According to DFT (PBEsol), a (010)-oriented surface of monoclinic ordered Ga0.2Al0.8As0.4Sb0.6 [Cm] (d_slab = 8.4 Å) has an electron affinity χ of 4.21 eV.

At the DFT (r2SCAN) level, a (100)-oriented surface of monoclinic Tl2PdHgCl6 [C2/m] (d_slab = 10.3 Å) shows an electron affinity χ of 4.51 eV.

At the PBEsol+SOC level, a (100)-oriented surface of matlockite-type gadolinium oxychloride (d_slab = 5.8 Å) shows an electron affinity χ of 3.19 eV.

At the HSE12 level, a (010)-oriented surface of orthorhombic Ba2Se3 [Cmc21] (d_slab = 13.2 Å) shows an electron affinity χ of 2.34 eV.